At the DFT-PBEsol level, the PtInSi4P3 (11-1) surface (P1) (remark: may be polar) shows a surface energy of 1.03 J/m2.
According to r²SCAN+rVV10, the (010) surface of Al2SbAs (Pmc21) has a surface energy of 0.74 J/m2.